Simulation summary

| Crystal | System | Functional | Remark | Result |
|---|---|---|---|---|
| Co at the coincidence interface of Ir(111) with Ti(0001) | substituting on the most compressed Ir site, one solute atom per 1.02 nm², matched at 16:13 surface cells, rotated by 13.9°, Ti strained by 2.7% and 2.7% | r2SCAN meta-GGA | not checked against measurements; an idealized interface, with no sites tried inside the Ti; the interface's composition is only metastable; a lower structure may exist | segregation energy from substitutional solution in bulk iridium (negative when the solute is bound) -0.13 eV |
| interfacial W in the Ir(111)/N-TiN(111) coincidence interface (N-terminated TiN) | 1 solute per 1.02 nm², 16:13 surface unit cell match, twist angle 13.9°, TiN strain 0.8% and 0.8% | GGA-PBEsol | not checked against measurements; an idealized interface, with no sites tried inside the TiN | E_seg,min (from a bulk Ir substitutional site, negative if bound) -1.05 eV |
| magnesium impurity at the CSL Σ9 (221)[11̄0] symmetric tilt boundary in fcc iridium | 1 solute atom per 0.89 nm² | RPBE | the same calculation in r2SCAN missed its lab check | E_seg,min (from a bulk Ir substitutional site, negative if bound) -0.21 eV |
| Mo at the coincidence interface of Ir(111) with bcc Ta(110) | one solute atom per 0.77 nm², matched at 6:5 surface cells, rotated by 19.5°, Ta strained by 0.8% and -1.3% | RPBE | not checked against measurements; an idealized interface, with no sites tried inside the Ta | E_seg,min (from a bulk Ir substitutional site, negative if bound) 0.12 eV |